DFT results

Formula  Space group  Method  Result
ordered K0.4Na0.6Cl  I4/mmm, tetragonal  PBEsol  average volume per atom 25.7 A^3/atom
ordered Sc0.5In0.5N  P3m1, trigonal  PET-OMAD-S (machine-learned potential)  bulk modulus B_0 102 GPa